transition-state theory on optB88-vdW//r2SCAN+rVV10 run on clean (110) surface of tungsten, reaction Mo(CO)6 → Mo(CO)5* + CO* at a full inhibitor layer of benzenethiol (bound by PhSH → C6H5* + S* + ½ H2; 2.0 per nm²), less one molecule per cell,, lateral cell area 1.48 nm², under 10 Pa of gas (remark: not checked against measurements; an upper limit; other bonds change too; with estimated vibrations) finished: lg(r_net / s⁻¹) per site, competing pathways excluded, T = 150 °C = 4.2, lg(r_net / s⁻¹) per site, competing pathways excluded, T = 250 °C = 4.2, lg(r_net / s⁻¹) per site, competing pathways excluded, T = 350 °C = 4.1
r²SCAN run on amorphous indium-gallium oxide (1:1 In:Ga), In atom (bonded to 6 O; to 5 O without the defect; 3.90 Å from the defect) at an O vacancy holding one H (charge -1; as H on metal; the missing O was bonded to 1 In and 2 Ga; nearest metals In at 1.5 Å, Ga at 1.7 Å, Ga at 2.7 Å, Ga at 3.5 Å and In at 3.7 Å) (remark: such values missed their lab check, which had only other elements; a learned potential made the glass; metals trap two of the electrons, and in HSE06 such forms are almost never as stable as charge +1) finished: quadrupole coupling constant C_Q of ¹¹⁵In = 242 MHz, electric field gradient asymmetry parameter = 0.26
harmonic transition-state theory on rev-vdW-DF2 run on reaction CH3C(CH2)CHC(CH3)CH2O* → dmpd* + O* on Ru(10-11), dmpd: 2,4-dimethylpentadienyl (remark: this method missed its lab check on barriers) finished: log10 k_fwd (s⁻¹) at 200 °C = 6.8, log10 k_fwd (s⁻¹) at 300 °C = 8.0, log10 k_fwd (s⁻¹) at 400 °C = 8.8, log10 of the reverse rate coefficient in s⁻¹ per surface site at 300 °C, for unit coverages of the reacting species = -3.5
DD-RSH-CAM run on Al7BN8 (space group Cm), carbon-on-boron substitution (C_B), alloy with an ordered atomic arrangement (remark: this method missed its lab check on levels) finished: 300 K emission peak width (FWHM) for capture of a VBM hole by the 0 charge state = 0.75 eV
ωB97M-V//ωB97X-D3(BJ) run on gaseous NbMe2, name: dimethylniobium finished: Nb 4d weight in the hole orbital created by vertical ionization = 63 %, Nb 5s weight in the hole orbital created by vertical ionization = 28 %, r_rms of the orbital vacated on vertical ionisation = 1.6 Å
CCSD(T)-corrected RPA+rSE//r2SCAN+rVV10 run on ZrCl4 on amorphous SiO2 with 4.1 OH/nm², 0.69 intact molecules per nm² (remark: not checked against measurements; distant slab atoms move, so it may depend on the cell's size; one small patch, and a learned potential made the glass; the surface is metastable, as it has a lower form) finished: ΔE_ads (negative means binding) = -1.22 eV
r²SCAN run on Σ5 (210)[001] symmetric tilt grain boundary in rock-salt ZrN finished: radius of the largest sphere that contains no nucleus = 2.63 Å
B2GP-PLYP-D3(BJ)//ωB97X-D3(BJ) run on gas-phase dissociative ionization e⁻ + NEt2 → CH3CHNCH2CH3 + H⁺ + 2 e⁻, parent molecule: diethylaminyl radical (remark: not checked against measurements) finished: thermodynamic energy threshold E_thr at 0 K = 14.77 eV
r2SCAN+rVV10 run on Mo(100) substrate with a pseudomorphic Zr coating, film thickness of 2 monolayers (remark: the slab's magnetism may be an artefact) finished: WF = 4.13 eV, shortest adlayer–Mo(substrate) interatomic distance, first adlayer = 2.90 Å, net Bader charge per atom of the first layer = 0.81 e, top-layer spin magnetic moment per atom (Hirshfeld, absolute value) = 0.59 μB, d-band center of the top layer relative to the Fermi level = 1.61 eV
rev-vdW-DF2 run on reaction Ni(Me-amd)2* → Ni(Me-amd)* + Me-amd* on Si-terminated NiSi2(111), Me-amd: N,N'-dimethylacetamidinate (remark: this method puts whole depositions too far uphill) finished: reaction energy at infinite separation of the adsorbed species = -1.07 eV
r2SCAN+rVV10 run on a-Si3N4 (4.3 F nm⁻², 4.3 NH nm⁻²), etch step (*N)2SiF2 + HF(g) + NH3(g) → (*N)SiF3 + *NH + NH3(g) (HF breaking the Si-N back bond, with NH3 as the proton's relay; once the site has reacted with 1 HF), central Si with r(Si–F) = 1.58, 1.58 Å and r(Si–N) = 1.72, 1.74 Å before reaction, scissile bond 1.72 Å, A_cell = 1.16 nm² (remark: its edge-sharing tetrahedra may be unusually reactive; one patch of a glass that a learned potential made; one site of one small amorphous model; the surface is metastable, as it has a lower form) finished: ZPE(separated products) − ZPE(separated reactants) = 0.12 eV
ωB97M-V//PBE0-D3(BJ) run on the gas-phase reaction GaBr3(NHMe2) → GaBr3 + HNMe2 (remark: this method missed its lab check) finished: bond dissociation enthalpy (BDE) at 298 K = 148.7 kJ mol⁻¹, ΔG_rxn at 298 K and 1 bar = 99 kJ mol⁻¹, ΔG_rxn at 500 K and 1 bar = 64 kJ mol⁻¹, ΔG_rxn at 700 K and 1 bar = 29 kJ mol⁻¹